BaAgAuS₂ in Cmme, orthorhombic | GGA-PBEsol | heat of formation: -0.92 eV atom⁻¹
NaAlSnTe₃Se in P1, triclinic | AM05 | electron effective mass m*: 0.56 mₑ
Pd₅GaP in P4/mmm, tetragonal | r²SCAN | atomic volume: 14.8 Å³ per atom
InGa₃Sb₄ in Pmm2, orthorhombic | r²SCAN | computed band-gap energy: 0.17 eV; vs expt.: Ga0.75In0.25Sb (alloy, F-43m): band gap 0.5 eV (polycrystal, 300 K, electrical and optical)
MgZnS₂ in Pmmn, orthorhombic | PBE0 | computed minimum direct band gap: 3.121 eV
ScIr₂In in Fm3̄m, cubic | TM | electronic density of states near the Fermi level (within about 0.2 eV): 0.173 states/eV per atom | average electron speed at the Fermi level: 4.427 10⁵ m/s
SrPbCu₂As₂ in P3̄m1, trigonal | r²SCAN | electronic density of states near the Fermi level (within about 0.2 eV): 0.181 states/eV per atom
AgCu₂Pt in I4̄m2, tetragonal | GGA-PBEsol | electronic density of states near the Fermi level (within about 0.2 eV): 0.351 states/eV per atom | Hill-averaged shear modulus GH: 36.08 GPa | polycrystalline Young's modulus (Hill): 101.4 GPa | elastic stiffness constant C11: 194.5 GPa | elastic stiffness constant C12: 179.1 GPa | elastic stiffness constant C13: 160.1 GPa
WAlO₄ in Cmmm, orthorhombic | PET-OMAD-S (machine-learned potential) (remark: without LO-TO splitting) | highest phonon wavenumber at q = 0 (without LO–TO splitting): 867 cm-1
YRhPtAu in Pmmm, orthorhombic | r²SCAN | lowest optical phonon frequency at Γ (imaginary shown as negative): 94.10 cm-1
VCr₃B₂ in Fmm2, orthorhombic, uniaxial ε_[001] = +1.6%, ε⊥ = 0 | GGA-PBEsol (remark: without LO-TO splitting) | highest phonon wavenumber at q = 0 (without LO–TO splitting): 677 cm-1
Nb3WO8 in Pm-3m, +2.4% uniaxial strain along [111], other dimensions held | GGA-PBEsol | lowest optical phonon frequency at Γ (imaginary shown as negative): -191.5 cm-1
PbTiS₂Se₂ in P3m1, trigonal, fixed SnTiS₂Se₂ cell | r2SCAN+rVV10 | lowest optical phonon frequency at Γ (imaginary shown as negative): 13.39 cm-1
KRb₂Cu₃AsP in R3m, rhombohedral | r²SCAN | atomic volume: 26.0 Å³ per atom
CsHI2 in I4/mcm | r²SCAN | low-frequency dielectric constant: 7.9
yttrium oxytelluride (Y₂O₂Te) in I4/mmm, tetragonal | SCAN0 | computed band-gap energy: 2.57 eV